Computed values

compound	system	method	remark	result
atomic F on the Si-terminated C49-TiSi2(021) surface	axes a < c < b, 1.2 F atoms/nm², most stable site	rev-vdW-DF2	this method missed its lab check on pure metals; the real surface would probably be partly covered by its own adatoms	F adsorption energy, reference gaseous HF minus one-half H2, negative = exothermic -1.29 eV
clean GaSb(110)	reaction As4(g) → As4* (adsorption of a growth species), 1.58 nm² cell	RPBE//r2SCAN+rVV10	not checked against measurements	energy of adsorption (negative when energetically favourable) 0.18 eV